DFT results

- wurtzite AlN (P63mc), B on Al's site next to Be on Al's site, in its lowest form at each charge: DFT-HSE06 (remark: not checked against measurements) change in formation energy at a hydrostatic volume change of -1.5% (charge -1, Fermi level at the valence band top) -285 meV, change in formation energy at a hydrostatic volume change of +1.5% (charge -1, Fermi level at the valence band top) 271 meV, change in formation energy at -2% biaxial strain in the (001) plane (charge -1, Fermi level at the valence band top) -410 meV, change in formation energy at +2% biaxial strain in the (001) plane (charge -1, Fermi level at the valence band top) 308 meV, change in formation energy at -1% strain under uniaxial stress along [100] in the most favourable orientation (charge -1, Fermi level at the valence band top) -71 meV, change in formation energy at +1% strain under uniaxial stress along [100] in the most favourable orientation (charge -1, Fermi level at the valence band top) 49 meV
- a-In-Ga-O (cation ratio In:Ga = 1:2), O atom (bonded to 3 In; to 4 In without the defect; 3.59 Å from the defect) at an O vacancy (charge 0; the missing O was bonded to 1 In and 2 Ga; nearest metals In at 1.7 Å, Ga at 1.8 Å, Ga at 2.8 Å, Ga at 3.1 Å and In at 3.3 Å): DFT-r2SCAN (remark: not checked against measurements; a learned potential made the glass; includes a lasting rearrangement of the glass; with the core hole its sign may differ) initial-state O 1s binding-energy shift (relative to its element's mean in the defect-free film) -0.95 eV, initial-state O 1s binding-energy shift (relative to the same atom without the defect) -0.45 eV
- zinc-blende SiGe, tantalum-for-silicon substitution, an ordered alloy, charge 0, spin 1/2, about D2d symmetry, nucleus: Ge with 4 Si at 2.39 to 2.40 Å, 6.07 Å from the atom with the most spin, mean of 8 alike: r²SCAN on HSE06 geometries net spin on the atom (in its Voronoi cell) 0.002 electrons
- monolayer MgCl2 sliding on monolayer PtSe2 from the antiparallel AbC AcB to the antiparallel AbC BaC configuration, anion positions in capital letters, lowest plane first, strained to remove the lattice mismatch: DFT (LDA) (remark: not checked against measurements) peak interlayer shear stress (out of AbC BaC stacking) 251 MPa
- cyclo[C(CF3)CHC(CF3)OSiO]* ring-opening to SiOC(CF3)(CHC(CF3)(O))* over Cu(111): optB88-vdW//rev-vdW-DF2 (remark: not checked against measurements) reaction energy (each species adsorbed separately) 0.93 eV
- reaction NbCp2* → Nb(cyclo[CCHCHCHCH])(Cp)* + H* on Si-terminated NbSi2(10-12): harmonic transition-state theory on optB88-vdW//rev-vdW-DF2 (remark: the same calculation in rev-vdW-DF2 missed its lab check on barriers; an adsorbate's ring lies on the surface, and has nearly left its metal) log10 of the forward rate constant in s⁻¹ (200 °C) 12.1, log10 of the forward rate constant in s⁻¹ (300 °C) 12.4, log10 of the forward rate constant in s⁻¹ (400 °C) 12.6
- BN (F-43m), pair made of a magnesium-for-boron substitution and the hydrogen interstitial, charge +1, spin 1/2, about Cs symmetry, nucleus: N with 3 B at 1.50 to 1.52 Å and 1 Mg at 1.83 Å, 2.99 Å from the atom with the most spin, mean of 2 alike: DFT-HSE06 (remark: probably depends on the cell's size) isotropic ¹⁴N hyperfine coupling a 1.73 MHz, axial ¹⁴N hyperfine coupling b (A∥ = a + 2b) 3.09 MHz, quadrupole coupling eQVzz/h of ¹⁴N -2.85 MHz, field-gradient asymmetry η 0.08, net spin on the atom (in its Voronoi cell) 0.050 electrons, net s spin on the atom (in its PAW sphere) 0.001 electrons
- Si-O bond rupture in the Si(CH2SiH3)(OH)2-OSiH3 model cluster by H3PO4-assisted water attack in aqueous solution, representing a low-k film or a silane monolayer, 1 M etchant, 3 more waters treated explicitly, associative channel: PBE0-D3(BJ)/SMD//B3LYP-D4 (remark: this method missed its lab check; in ωB97M-V/SMD it lies below a neighboring minimum, so is no barrier from that side) Gibbs energy of the first transition state relative to the separated reactants (Si-O forms and 3 H transfers, 25 °C) 92.5 kJ/mol, Gibbs energy of the second transition state relative to the separated reactants (Si-O breaks and H transfer, 25 °C) 84.9 kJ/mol